{"compound": "cubic gallium nitride", "system": "(110) face, t_film = 11.1 Å", "method": "DFT (PBE)", "remark": "doubtful: it includes the strain energy of another functional's geometry", "specific surface energy [J m-2]": 1.82}
{"compound": "NaSn2As2", "space_group": "R-3m", "system": "(11-20) surface, 4.1 Å film", "method": "DFT (PBE)", "specific surface energy [J m-2]": 0.46}
{"compound": "Zr2CN", "space_group": "R-3m, no. 166", "system": "(11-20) face, t_film = 4.9 Å", "method": "DFT (PBE)", "specific surface energy [J m-2]": 3.09}
{"compound": "SrTiNi2Sb2", "space_group": "R3m, no. 160", "system": "(11-20) face, t_film = 4.3 Å", "method": "MACE-MPA-0 (machine-learned potential)", "specific surface energy [J m-2]": 0.99}